At the hybrid DFT (HSE06) level, TlTa4Sb11O32 (space group P1) shows a calculated Eg of 2.41 eV.